Simulation summary

When Fe2CoNiGe8 (space group Immm) (+1.6% biaxial strain in the (010) plane) is calculated with r²SCAN, the magnetic moment is 0.1 μB per atom.

When RhPd3 intermetallic (space group No. 59) is calculated with HSE12s, the magnetic moment is 0.7 μB per atom.

When hafnium tin vanadium sulfide (Hf2SnV2S10) (space group No. 164) is calculated with HSEsol, the magnetic moment is 0.1 μB per atom.

When Cu3Pt2Ni intermetallic (space group No. 156) is calculated with HSE06, the magnetic moment is 0.2 μB per atom.